DFT results

r2SCAN+rVV10 run on clean AlN(10-10) with adsorbed N2O, coverage 1.08 per nm², intact finished: surface distortion energy = 0.77 eV, ΔE_def of the adsorbate = 3.59 eV, interaction energy of the deformed adsorbate and surface = -6.13 eV, change in nonlocal dispersion energy on adsorption = -0.19 eV, ΔE_ZPE on adsorption = 0.04 eV, maximum adsorbate vibrational wavenumber (harmonic approximation) = 1426 1/cm
r2SCAN+rVV10 run on RuCp2 adsorbed on bare anatase TiO2(001), coverage 0.78 per nm², intact (remark: the real surface's reconstruction is left out; the surface is metastable, as it has a lower form; a bond of the surface opens) finished: surface distortion energy = 0.54 eV, ΔE_def of the adsorbate = 0.07 eV, interaction energy of the deformed adsorbate and surface = -1.41 eV, change in nonlocal dispersion energy on adsorption = -0.38 eV
r2SCAN+rVV10 run on N2O/GaN(0001) with OH and H2O on the top-layer Ga atoms in a 3:1 ratio, coverage 0.95 per nm², intact (remark: the slab has an unscreened polarization field; the surface is metastable, as it has a lower form) finished: surface distortion energy = 0.02 eV, ΔE_def of the adsorbate = 0.00 eV, interaction energy of the deformed adsorbate and surface = -0.30 eV, change in nonlocal dispersion energy on adsorption = -0.13 eV, ΔE_ZPE on adsorption = 0.02 eV, maximum adsorbate vibrational wavenumber (harmonic approximation) = 2354 1/cm
r2SCAN+rVV10 run on clean GaAs(110) with adsorbed CO2, coverage 0.74 per nm², intact finished: surface distortion energy = 0.01 eV, ΔE_def of the adsorbate = 0.00 eV, interaction energy of the deformed adsorbate and surface = -0.33 eV, change in nonlocal dispersion energy on adsorption = -0.15 eV, ΔE_ZPE on adsorption = 0.01 eV, maximum adsorbate vibrational wavenumber (harmonic approximation) = 2388 1/cm
r2SCAN+rVV10 run on Hf(NEtMe)4 adsorbed on bare wurtzite ZnO(10-10), coverage 0.54 per nm², intact finished: surface distortion energy = 1.17 eV, ΔE_def of the adsorbate = 3.16 eV, interaction energy of the deformed adsorbate and surface = -8.20 eV, change in nonlocal dispersion energy on adsorption = -1.13 eV
r2SCAN+rVV10 run on Hf(NMe2)4 adsorbed on bare Ge(111), with adatoms and rest atoms (2×2), coverage 0.60 per nm², intact finished: surface distortion energy = 0.12 eV, ΔE_def of the adsorbate = 0.48 eV, interaction energy of the deformed adsorbate and surface = -1.98 eV, change in nonlocal dispersion energy on adsorption = -0.67 eV
r2SCAN+rVV10 run on HBr-adsorbed slab of hydroxylated tetragonal SrTiO3(001), SrO-ended, with 3.3/nm² OH bridging pairs of Sr and 3.3/nm² lattice OH, coverage 0.83 per nm², intact (remark: the real surface's reconstruction is left out; the surface is metastable, as it has a lower form; at best metastable, as a reacted form is lower in r2SCAN+rVV10) finished: surface distortion energy = 0.01 eV, ΔE_def of the adsorbate = 0.00 eV, interaction energy of the deformed adsorbate and surface = -0.41 eV, change in nonlocal dispersion energy on adsorption = -0.16 eV, ΔE_ZPE on adsorption = 0.04 eV, maximum adsorbate vibrational wavenumber (harmonic approximation) = 2528 1/cm
r2SCAN+rVV10 run on W(CO)6 adsorbed on hydroxylated rutile SnO2(110), with 4.7 terminal OH and 4.7 bridging OH per nm², coverage 0.78 per nm², intact finished: surface distortion energy = 0.02 eV, ΔE_def of the adsorbate = 0.01 eV, interaction energy of the deformed adsorbate and surface = -0.49 eV, change in nonlocal dispersion energy on adsorption = -0.35 eV